DFT results

Calculations on solute Rh atoms in Ir (iridium) (Fm-3m) with optB86b-vdW on r2SCAN geometries (remark: the same calculation in r2SCAN missed its lab check on differences between solutes) yield an activation energy for vacancy-mediated diffusion at equilibrium, referenced to the most stable site of 4.31 eV.